Simulation summary

r2SCAN meta-GGA predicts that ZrGaSe (#129) has a length of lattice vector a of 3.684 Å and a c of 8.575 Å.